Calculated properties

Within DFT (PBE), CaHfNi₄Si₄ in C2/m, #12 (uniaxial strain ∥ [100]: +2%, transverse dimensions constant) is found to have a density of electronic states g(E) within roughly 0.2 eV on either side of the Fermi level of 0.643 states/eV per atom.
Within vdW-DF-cx, TaVN₂ in Pmm2, #25 is found to have a density of electronic states g(E) within roughly 0.2 eV on either side of the Fermi level of 0.093 states/eV per atom.
NiTi in P2₁/m, #11 ((010)-plane biaxial strain: -3%) was studied in DFT (r2SCAN), where its density of electronic states g(E) within roughly 0.2 eV on either side of the Fermi level equals 0.529 states/eV per atom, its mean Fermi speed equals 2.225 10⁵ m/s, its E_strained − E_unstrained equals 16.15 meV/atom and its average in-plane stress (tensile positive) equals -6.915 GPa.
Within DFT (PBE), HfSn2 in P6222 (+2.4% biaxial strain in the (0001) plane, other dimensions held) is found to have a density of electronic states g(E) within roughly 0.2 eV on either side of the Fermi level of 0.443 states/eV per atom and an average in-plane stress (tensile positive) of 4.366 GPa.
rocksalt titanium mononitride in Fm3̄m, #225 ((111)-plane biaxial strain: +0.8%) was studied in DFT (PBE), where its density of electronic states g(E) within roughly 0.2 eV on either side of the Fermi level equals 0.414 states/eV per atom, its mean Fermi speed equals 7.122 10⁵ m/s, its E_strained − E_unstrained equals 2.153 meV/atom and its average in-plane stress (tensile positive) equals 4.286 GPa.
Within PBE+U, TiVO₄ in I4̄m2, #119 (uniaxially strained by +0.5% along [001]) is found to have a density of electronic states g(E) within roughly 0.2 eV on either side of the Fermi level of 0.605 states/eV per atom, a spin polarization near E_F of 100 % and a largest on-site spin moment of 1.122 μ_B.
Within LAK, ZrWN2 in P-6m2 is found to have a density of electronic states g(E) within roughly 0.2 eV on either side of the Fermi level of 0.081 states/eV per atom.
ordered Hf₀.₅Zr₀.₅WMo in Imm2, #44 ((001)-plane biaxial strain: +2.25%) was studied in PBE+SOC, where its density of electronic states g(E) within roughly 0.2 eV on either side of the Fermi level equals 0.513 states/eV per atom.
Within SCAN, gadolinium hexaboride (GdB₆) in Pm3̄m, #221 (at a pressure of 2.5 GPa) (remark: doubtful) is found to have a density of electronic states g(E) within roughly 0.2 eV on either side of the Fermi level of 0.149 states/eV per atom and a spin polarization near E_F of -25.87 %.
GeIn₂STe₃ in R3m, #160 was studied in DFT (LDA), where its density of electronic states g(E) within roughly 0.2 eV on either side of the Fermi level equals 0.222 states/eV per atom, its G_VRH equals 22.23 GPa, its VRH-averaged elastic modulus E equals 57.09 GPa, its elastic tensor component C11 equals 94.35 GPa, its elastic tensor component C12 equals 34.95 GPa and its elastic tensor component C13 equals 27.97 GPa.
Nb3Mo3Al2 in Pmm2 (+1.6% uniaxial strain along [100]) was studied in WC, where its density of electronic states g(E) within roughly 0.2 eV on either side of the Fermi level equals 0.940 states/eV per atom.
B11 ZrAg in P4/nmm, #129 was studied in DFT (PBEsol), where its density of electronic states g(E) within roughly 0.2 eV on either side of the Fermi level equals 0.562 states/eV per atom, its mean Fermi speed equals 4.781 10⁵ m/s, its directionally averaged bare plasma frequency equals 4.596 eV, its in-plane Drude plasma frequency equals 4.702 eV, its Drude plasma energy ħω_p along the c axis equals 4.377 eV and its direction-averaged resistivity scaling figure of merit (ρ_0λ) equals 12.72 10⁻¹⁶ Ω m².
Within DFT (PBEsol), a two-dimensional crystal of CuSnO₂ is found to have a density of electronic states g(E) within roughly 0.2 eV on either side of the Fermi level of 0.234 states/eV per atom.
Within PBE+D3(BJ), AlSn in R-3m is found to have a density of electronic states g(E) within roughly 0.2 eV on either side of the Fermi level of 0.476 states/eV per atom, a mean Fermi speed of 14.12 10⁵ m/s and a structural energy difference relative to the C2/m form of 53.19 meV/atom.
Within PBE+D3(BJ), InLiO in P4/mmm, #123 ((110)-plane biaxial strain: +0.8%) is found to have a density of electronic states g(E) within roughly 0.2 eV on either side of the Fermi level of 0.139 states/eV per atom.
Within SCAN, Ag₃Cu₃Sn₂ in Pmm2, #25 is found to have a density of electronic states g(E) within roughly 0.2 eV on either side of the Fermi level of 0.271 states/eV per atom.
Within DFT (PBE), La₂BiAlO₆ in P4/mmm, #123 is found to have a density of electronic states g(E) within roughly 0.2 eV on either side of the Fermi level of 0.361 states/eV per atom.
Within DFT (r2SCAN), Ba₂TiNbO₆ in P4/mmm, #123 is found to have a density of electronic states g(E) within roughly 0.2 eV on either side of the Fermi level of 0.213 states/eV per atom.
Within DFT (r2SCAN), Pb₂ZrTaO₆ in P4/mmm, #123 (in the unit cell of Ba₂ZrTaO₆) is found to have a density of electronic states g(E) within roughly 0.2 eV on either side of the Fermi level of 0.458 states/eV per atom.
Mn₃Fe₃Ni₄ in P4/mmm, #123 was studied in DFT (PBEsol) (remark: doubtful), where its density of electronic states g(E) within roughly 0.2 eV on either side of the Fermi level equals 1.170 states/eV per atom, its spin polarization near E_F equals 31.78 % and its largest on-site spin moment equals 2.468 μ_B.
Within DFT (LDA), Fe2CoNi in Fm-3m (at 6 GPa) is found to have a density of electronic states g(E) within roughly 0.2 eV on either side of the Fermi level of 1.548 states/eV per atom, a spin polarization near E_F of -76.15 % and a largest on-site spin moment of 2.472 μ_B.
WC-type niobium mononitride was studied in WC, where its density of electronic states g(E) within roughly 0.2 eV on either side of the Fermi level equals 0.116 states/eV per atom.
SrMg in Pm3̄m, #221 was studied in DFT (PBE), where its density of electronic states g(E) within roughly 0.2 eV on either side of the Fermi level equals 0.904 states/eV per atom and its mean Fermi speed equals 4.698 10⁵ m/s.
HfNbO₄ in Cmmm, #65 was studied in DFT (PBE), where its density of electronic states g(E) within roughly 0.2 eV on either side of the Fermi level equals 0.490 states/eV per atom and its structural energy difference relative to the R3̄m form equals -108.5 meV/atom.